First-principles data

When the FeAlN<sub>2</sub> (112) surface (space group P-4m2) is calculated with r2SCAN, the ionization potential (IP) is 4.6 eV.
When the SrLaAlO<sub>4</sub> (001) surface (space group P2<sub>1</sub>/c) is calculated with r2SCAN, the ionization potential (IP) is 4.5 eV.
We ran r2SCAN on the CaV<sub>2</sub>O<sub>6</sub> (20-1) surface (space group C2/m) and found that its ionization potential (IP) is 8.6 eV.
We ran r2SCAN+rVV10 on the InGe<sub>2</sub>O<sub>6</sub> (10-11) surface (space group P-31m) and found that its ionization potential (IP) is 7.8 eV.
We ran r2SCAN+rVV10 on the BiSiSe<sub>3</sub> (0001) surface (space group R-3) and found that its ionization potential (IP) is 5.8 eV.
When the ZnNi(BO<sub>3</sub>)<sub>2</sub> (10-14) surface (space group R-3) (spin-unpolarized) is calculated with r2SCAN, the ionization potential (IP) is 7.7 eV.
When the HgGaAlGeAs<sub>4</sub> (100) surface (space group I-4) is calculated with r2SCAN, the ionization potential (IP) is 5.2 eV.
We ran r2SCAN on the (10-14) surface of CoBO3 (space group R-3c) (no spin) and found that its ionization potential (IP) is 7.0 eV.